Calculations on Ti4AlCN2 (space group P63/mmc) with PET-MAD-S 1.6 (machine-learned potential) yield a shear modulus (Hill average) of 145.6 GPa, a Young's modulus (Hill average) of 344.8 GPa, an elastic constant C11 of 361.4 GPa, an elastic constant C12 of 78.08 GPa, an elastic constant C13 of 100.6 GPa and an elastic constant C33 of 357.9 GPa.
With GGA-PBEsol, we obtain for In_Fe (site 4 of 4) in Fe13Ge3 (space group #221) (1 of 26 replaced) a lattice constant a of 5.694 Å, a mean distance from the doped site to its 8 nearest neighbours of 2.603 Å and a change in volume per atom of 3.643 %.
Calculations on a MnFe2Ga(010) slab (space group #71) (6.0 Å thick film) with GGA-PBEsol yield a work function of 4.56 eV.
Calculations on O substituting for S in AgSbS (space group Pnma) (1 in 8) with PBEsol+D3(BJ) (remark: doubtful: it includes the strain energy of another functional's geometry) yield a substitution energy of -0.34 eV.
With r²SCAN+rVV10, we obtain for Na4InBr5 (space group #87) a volume of 28.0 Å³ per atom.
Calculations on Mg2InCuAl3Ge2 (space group #38) with PET-OMat-S (machine-learned potential) yield a bulk modulus of 62 GPa.
Calculations on Sb_Si (site 4 of 4) in Hf2PdNiSi4 (space group #6) (1 of 16 replaced) with HSE yield a substitution energy of 0.35 eV.
Calculations on an AgAlSe2(101) slab (space group #84) (17.2 Å thick film) with LAK yield an electron affinity of 3.20 eV.